Calculated properties

AlBNP [P3m1], -0.5% uniaxial strain along [1-100]; PBEsol; G_VRH: 115.1 GPa; polycrystalline Young's modulus (Hill): 282.8 GPa; strain energy: 0.315 meV per atom; σ (uniaxial, tension positive): -1.714 GPa; polycrystalline Poisson's ratio ν (Hill average): 0.228
ZrW3Al2C2 [P3m1, no. 156]; PET-OMat-S (machine-learned potential); G_VRH: 94.28 GPa; polycrystalline Young's modulus (Hill): 240.6 GPa; elastic constant C11: 285.0 GPa; elastic constant C12: 101.5 GPa; elastic constant C13: 140.1 GPa; elastic constant C33: 277.3 GPa